Crystal	Space group	Functional	Number of 5d electrons per lanthanum atom in filled states	Barycentre of the filled part of the La 5d band referenced to the Fermi energy [eV]	Number of 4f electrons per lanthanum atom in filled states	Barycentre of the filled part of the La 4f band referenced to the Fermi energy [eV]	Number of 3d electrons per nickel atom in filled states	Barycentre of the filled part of the Ni 3d band referenced to the Fermi energy [eV]
orthorhombic La2Mg4NiIr	#38	r2SCAN meta-GGA	2.7	-1.94	0.2	-1.35	9.0	-1.57